{"compound": "wurtzite gallium nitride", "system": "substitutional Na on the Ga site, 1 in 18", "method": "r²SCAN", "unit cell dimension a [Å]": 3.209, "c lattice constant [Å]": 5.228, "mean distance between the dopant and its 4 nearest neighbours [Å]": 2.226, "volumetric strain based on volume per atom [%]": 1.994}
{"compound": "trigonal MgLaIr2Ge2", "space_group": "P-3m1, no. 164", "method": "r²SCAN", "bulk modulus K [GPa]": 125}
{"compound": "tetragonal Ba3Ge2Te6", "space_group": "I4/mmm, no. 139", "system": "neutral interstitial N, 33-atom cell", "method": "MS-B86bl", "remark": "doubtful: the average over energy may be far from the value at the Fermi level itself, and can even change the other way", "near-Fermi-level density of states (DOS, window half-width ≈ 0.4 eV) [states/eV per atom]": 0.291}
{"compound": "Ba4Au3", "system": "(10-11)-oriented slab, about 9 Å thick, with Sr for the outermost Ba", "method": "PBEsol", "work function [eV]": 2.70}